| crystal | space group | case | theory | result |
|---|---|---|---|---|
| LuLaTe6 | Amm2 | sheet, 2 layers | PBE+D3(BJ) | average nearest-neighbor distance 3.105 angstrom; thickness t measured between outermost atomic centres 21.97 angstrom; average layer-to-layer distance 12.77 angstrom |
| rhombohedral Bi2Se3 | - | atomically thin sheet, 2 layers | PBE+D3(BJ) | average nearest-neighbor distance 2.900 angstrom; thickness t measured between outermost atomic centres 16.55 angstrom; average layer-to-layer distance 9.530 angstrom |
| CoNi | R-3m | (10-10) surface, 4.2 Å film | PBEsol | average nearest-neighbor distance 2.345 angstrom; vertical distance between the film's topmost and bottommost nuclei 3.206 angstrom; closest atom–atom distance 2.324 angstrom |
| (010)-oriented orthorhombic WP2 surface | - | 16.8 Å film | PBE | average nearest-neighbor distance 2.290 angstrom; vertical distance between the film's topmost and bottommost nuclei 15.84 angstrom; closest atom–atom distance 2.160 angstrom |